First-principles data

The solute Al on the (111) surface of Co (Fm-3m) (unreconstructed, with the B step (close-packed, with a triangular microfacet), on the vicinal (332) surface with terraces 11.3 Å wide, one Al per 7.3 Å of step, with Al as an adatom on the terrace, in an hcp hollow) was studied in PBEsol, where its height relative to the unrelaxed terrace equals 1.81 Å and its minimum Al-Co distance equals 2.36 Å.